First-principles data

Formula & Case & Theory & Remark & +1/0 CTL referenced to the 4H-SiC VBM [eV] & E$_C$ − E(+1/0) for 4H-SiC [eV] & Thermodynamic transition level ε(+1/0) relative to the valence band maximum of amorphous SiO$_2$ [eV] & CTL (+1/0) depth below the a-SiO$_2$ CBM [eV] & 0/-1 CTL referenced to the 4H-SiC VBM [eV] & E$_C$ − E(0/-1) for 4H-SiC [eV] \\
\hline
H interstitial near the SiO$_2$/4H-SiC(1$\bar{1}$00) interface & 1.8 Å into the amorphous SiO2 from interface 2, bonded to 1 O at charge +1, bonded to 1 O at charge -1 & HSE & one site in one model; involves a charge that breaks a bond of the interface's own; the H stays a proton, with its electrons on the stack's own atoms; this method missed its lab check & 0.93 & 2.20 & 3.38 & 4.09 & 1.50 & 1.63 \\